crystal & symmetry & system & method & remark & result & lab value \\
\hline
PdRh$_{2}$Zn$_{3}$ & No. 123 & - & vdW-DF-C09 & - & theoretical energy band gap 0.0 eV & - \\
Sc4CNSeS & P2/m & - & GGA-PBEsol & - & volume 15 A^3/atom & - \\
monoclinic AlNbO$_{4}$ & - & - & r²SCAN & - & volume 12 A^3/atom & - \\
W4Mn5Cr3Ge2Si2 & Fmm2 & - & MACE-MPA-0 (machine-learned potential) & - & bulk modulus B$_{0}$ 175 GPa & - \\
Br$_{6}$KNaTe & No. 149 & neutral $\mathrm{Br_{i}}$ defect, 27-atom supercell, referenced to the pure elements & BLYP & doubtful: it includes the strain energy of another functional's geometry & defect formation energy 1.0 eV & - \\
KAuS3 & C2/c & - & r²SCAN & - & unit cell dimension a 6.405 angstrom; cell parameter along the b axis 12.03 angstrom; length of lattice vector c 7.219 angstrom & - \\
MoNb$_{2}$S$_{8}$V & No. 25 & neutral $\mathrm{Mo_{Nb}}$ defect (site 1 of 2), 24-atom supercell, referenced to the pure elements & GGA-PBEsol & doubtful: it includes the strain energy of another functional's geometry & defect formation energy 0.5 eV & - \\
Mg$_{6}$PtRh$_{2}$ & No. 164 & $\mathrm{Zn_{Pt}}$ defect, 1 in every 4 substituted & LDA & - & mean density of states in a window of roughly ±0.4 eV centred on E$_{F}$ 0.388 states/eV per atom & - \\
wolframite-type MoO$_{4}$Zn & - & $\mathrm{Na_{Mo}}$ defect, 1 in every 4 substituted & DD-r2SCANH & doubtful: the cell may not be fully relaxed & theoretical largest gap near E$_{F}$ 0.927 eV & undoped MoO4Zn (wolframite, P2/c): band gap 3.22 eV \\
C$_{5}$Ta$_{3}$V$_{2}$ & No. 139 & - & GGA-PBEsol & - & mean density of states in a window of roughly ±0.2 eV centred on E$_{F}$ 0.482 states/eV per atom; Hill-averaged shear modulus G$_{H}$ 222.2 GPa; modulus of elasticity (Hill average) 544.0 GPa; single-crystal elastic constant C11 618.8 GPa; single-crystal elastic constant C12 243.5 GPa; single-crystal elastic constant C13 133.1 GPa & - \\
AgBS$_{2}$ & No. 161 & - & HSE & - & theoretical largest gap near E$_{F}$ 2.937 eV; theoretical occupied-unoccupied gap 2.937 eV & - \\
AgCoCu$_{3}$ & No. 107 & $\mathrm{Pt_{Cu}}$ defect (next to 4 Ag, 4 Co and 4 Cu), 1 in every 15 substituted & GGA-PBEsol & - & mean density of states in a window of roughly ±0.4 eV centred on E$_{F}$ 0.683 states/eV per atom; spin polarisation near the Fermi level -54.16 %; net spin magnetisation per cell 8.404 μ_B; highest spin moment of any atom 1.672 μ_B & - \\